Calculated properties

| crystal | system | method | remark | result |
|---|---|---|---|---|
| atomic H adsorbed on Si/Ti-terminated Ti5Si3(0001) | - | optB88-vdW//rev-vdW-DF2 | the same calculation in rev-vdW-DF2 missed its lab check; the program warned about an electronic state | formation energy referenced to gas-phase H₂ -1.32 eV |
| S substituting for Mo at the coincidence interface of tetragonal MoSi2(110) with Ta-terminated WC-type TaN(0001) | substituting on the most open Mo site, one solute atom per 0.71 nm², matched at 4:9 surface cells, rotated by 0.1°, TaN strained by 2.8% and 2.5% | r2SCAN meta-GGA | not checked against measurements; an idealized interface, with no sites tried inside the TaN; the solute relaxes over 1 Å off that site | bulk-to-segregation-site energy difference for the solute, substitutional in bulk MoSi₂ as reference (negative = exothermic segregation) -3.50 eV |